We ran r2SCAN on K2ThW3O12 (space group R-3m) and found that its energy above hull is 93 meV/atom, its cohesive energy is 6.23 eV/atom, its density is 5.84 g/cm³ and its formation energy with spin-orbit coupling is -2.579 eV/atom. When RbPuCl5 (space group No. 15) is calculated with r2SCAN+U, the site moments (Pu) is 3.84 μB.